DFT results

Compound	Symmetry	System	Theory	Remark	Result
Ag2TeBr6	R-3	-	the RPA on parting layers (on PBEsol's orbitals, with r2SCAN+D4's spacing and relaxation)	-	exfoliation energy by the RPA 12.1 meV/Å²
Co7NiSi16	Fm-3m	interstitial S	r²SCAN	-	change of the cell's net moment with one S atom added 0.00 μB
Zn2InPN4	Pmn21	(010) surface	r2SCAN+rVV10	-	surface energy 1.43 J/m2
HgSn3SbP	P21/m	-	r2SCAN+rVV10	-	energy of the cheapest swap of two unlike atoms 0.27 eV
SrBiO3	P21/c	-	HSE06	-	calculated least direct gap 2.26 eV; calculated band gap with spin-orbit coupling 1.23 eV; density 7.45 g/cm³; energy above competing phases 11 meV/atom
Al5Ge	Cmmm	(010) surface	PBEsol	-	work function 4.34 eV
Nd2Ni5Rh5	Pmmm	-	r²SCAN	-	formation energy -0.34 eV/atom
sodium copper iodide (Na3CuI4)	Pmn21	-	HSE06	-	calculated least direct gap 3.75 eV; calculated band gap with spin-orbit coupling 3.56 eV
Ce2ZrN3	Immm	-	r²SCAN	the magnetic order is undecided	largest atomic moment 0.40 μB; magnetisation 0.14 T; size of the spin polarisation at Fermi level 33 %; lead of parallel spins over the best other order 1 meV per magnetic atom
terbium selenide (TbSe2)	P21/c	(100) face	r²SCAN	-	adsorption energy of whole CH4 in r2SCAN -0.09 eV
perovskite SrOsO3	Pnma	neutral oxygen vacancy	r²SCAN	-	change of the net moment by a vacancy -0.08 μB
titanium indium nitride (Ti2In2N)	R-3m	(0001) face	RPBE	-	adsorption energy of H by RPBE 0.25 eV; adsorption energy of OH by RPBE -0.001 eV; adsorption energy of H less that of OH by RPBE 0.26 eV
tantalum iridium boride (Ta2Ir3B5)	Imm2	-	r²SCAN	-	magnetic moment 0.00 μB/atom
(211)-oriented Cu3Au-type TaIr3 surface	-	-	r²SCAN	-	work function 4.82 eV
Pt7InGe2	I4/mmm	-	r²SCAN	-	volume 16.4 Å³/atom
palladium platinum fluoride (PdPtF6)	R-3	-	r2SCAN0	-	calculated band gap 4.63 eV